{"compound": "gas-phase reaction PdCl2(tmeda) → PdCl(tmeda) + Cl", "system": "tmeda: tetramethylethylenediamine", "method": "a collision-limit estimate on r²SCAN-D4//PBE0-D3(BJ)", "remark": "not checked against measurements", "upper-bound log10 k(p→∞) at 200 °C, with k in s⁻¹": -20.1, "upper-bound log10 k(p→∞) at 300 °C, with k in s⁻¹": -13.5, "upper-bound log10 k(p→∞) at 400 °C, with k in s⁻¹": -8.8}
{"compound": "gas-phase reaction GeCl3(NH2) → GeCl2(NH2) + Cl", "method": "a collision-limit estimate on CCSD(T)//PBE0-D3(BJ)", "remark": "not checked against measurements", "upper-bound log10 k(p→∞) at 200 °C, with k in s⁻¹": -24.7, "upper-bound log10 k(p→∞) at 300 °C, with k in s⁻¹": -17.4, "upper-bound log10 k(p→∞) at 400 °C, with k in s⁻¹": -12.3}
{"compound": "gas-phase reaction TiCl3(OtBu) → TiCl3 + OtBu", "method": "a collision-limit estimate on ωB97M(2)//PBE0-D3(BJ)", "remark": "not checked against measurements", "upper-bound log10 k(p→∞) at 200 °C, with k in s⁻¹": -27.8, "upper-bound log10 k(p→∞) at 300 °C, with k in s⁻¹": -19.6, "upper-bound log10 k(p→∞) at 400 °C, with k in s⁻¹": -13.9}
{"compound": "gas-phase reaction Mo(CO)5(OH2) → Mo(CO)4(OH2) + CO", "method": "a collision-limit estimate on ωB97M-V//PBE0-D3(BJ)", "remark": "not checked against measurements", "upper-bound log10 k(p→∞) at 200 °C, with k in s⁻¹": 2.9, "upper-bound log10 k(p→∞) at 300 °C, with k in s⁻¹": 5.5, "upper-bound log10 k(p→∞) at 400 °C, with k in s⁻¹": 7.2}
{"compound": "gas-phase reaction MnEt(CO)5 → Mn(CO)5 + Et", "method": "a collision-limit estimate on ωB97M(2)//PBE0-D3(BJ)", "remark": "not checked against measurements", "upper-bound log10 k(p→∞) at 200 °C, with k in s⁻¹": -2.1, "upper-bound log10 k(p→∞) at 300 °C, with k in s⁻¹": 1.7, "upper-bound log10 k(p→∞) at 400 °C, with k in s⁻¹": 4.4}
{"compound": "the gas-phase reaction InEtCl2 → InEtCl + Cl", "method": "a collision-limit estimate on PBE0-D3(BJ)", "remark": "not checked against measurements", "upper-bound log10 k(p→∞) at 200 °C, with k in s⁻¹": -23.9, "upper-bound log10 k(p→∞) at 300 °C, with k in s⁻¹": -16.7, "upper-bound log10 k(p→∞) at 400 °C, with k in s⁻¹": -11.6}
{"compound": "gas-phase reaction MoO2(tBu-amd)2 → MoO(tBu-amd)2 + O", "system": "tBu-amd: N,N'-di-tert-butylacetamidinato", "method": "a collision-limit estimate on ωB97M-V//PBE0-D3(BJ)", "remark": "not checked against measurements; the functionals disagree widely", "upper-bound log10 k(p→∞) at 200 °C, with k in s⁻¹": -37.1, "upper-bound log10 k(p→∞) at 300 °C, with k in s⁻¹": -27.7, "upper-bound log10 k(p→∞) at 400 °C, with k in s⁻¹": -21.0}
{"compound": "gas-phase reaction Fe(CO)4(thf) → Fe(CO)4 + THF", "system": "thf: tetrahydrofuran", "method": "a collision-limit estimate on ωB97M-V//PBE0-D3(BJ)", "remark": "not checked against measurements; unsure, as CCSD(T) disagrees; a ground state's spin is unsure", "upper-bound log10 k(p→∞) at 200 °C, with k in s⁻¹": 12.5}